First-principles data

Formula  Space group  Method  Result
C12H10Cl2CuN2O5  P-1  r²SCAN+rVV10  nearest neighbours (H–Cl) 2.21 Å; nearest neighbours (Cu–Cl) 2.24 Å
WRh2Ir  Ama2  DFT (r2SCAN)  energy of formation -0.3 eV/atom
GaMoCo2  Fm-3m  DFT (r2SCAN)  permittivity at 633 nm (ε1) 42; permittivity at 633 nm (ε2) 38
Ge2SbS3  P21/m  hybrid DFT (HSE06)  computed band gap with spin-orbit coupling 0.00 eV